At the PBEsol level, Cs6K4AgAuBi4 [C2/m] shows an enthalpy of mixing ΔH$_{mix}$ from the R$\bar{3}$m end members Cs$_{3}$K$_{2}$AuBi$_{2}$ and Cs$_{3}$K$_{2}$AgBi$_{2}$ of -0.223 meV atom⁻¹ and a hole effective mass m$_{h}$* harmonically averaged over directions of 0.921 m_e.